We ran rev-vdW-DF2 on Li₃Tl [Fm3̄m] and found that its lowest optical phonon at the zone centre (negative if imaginary) is 182.5 cm⁻¹. When Fe₂CoGe [P4/mmm] (in the unit cell of Fe₂SiGe) is calculated with PET-OMat-S (machine-learned potential), the lowest optical phonon at the zone centre (negative if imaginary) is 49.72 cm⁻¹.